Computed values

Task: estimate the GGA-PBEsol result for Ge4S2SeTe (P4mm).
Answer: volume 21.9 Å³/atom

Q: What does SCAN+rVV10 give for LaAg2Al2 (I4/mmm)?
A: The volume is 20.9 Å³/atom.

Task: estimate the GGA-PBEsol result for PNO (I212121).
Answer: volume 12.6 Å³/atom

Task: estimate the GFN1-xTB (tight binding) result for GaIn4As3P2 (R3m).
Answer: volume 26.2 Å³/atom